{"formula": "D019 Ti3In", "sg": "P6_3/mmc", "case": "(0001) biaxial strain, ε = -0.5%", "xc": "SOGGA11", "D(E) averaged from about 0.2 eV below to about 0.2 eV above E_F [states/eV per atom]": 1.060, "E(ε) − E(0) [meV atom⁻¹]": 0.970, "average of the two in-plane principal stresses (tension taken as positive) [GPa]": -1.001}
{"formula": "Mo2Co3", "sg": "R-3m", "xc": "MVS", "D(E) averaged from about 0.2 eV below to about 0.2 eV above E_F [states/eV per atom]": 1.034, "spin polarisation near the Fermi level [%]": -50.30, "highest spin moment of any atom [μB]": 1.934}